{"compound": "Si: silicon with 2 B and 1 F added, and 1 Si removed, in charge state −1, structure 7853f9", "method": "r2SCAN", "energy difference ΔE with respect to the starting configuration [eV]": -0.57}
{"compound": "ZrO2: monoclinic ZrO2 with 1 N, 1 Ti and 1 H added, and 1 Zr removed, in charge state −2, structure d59e8c", "method": "PBEsol", "energy difference ΔE with respect to the starting configuration [eV]": -2.44}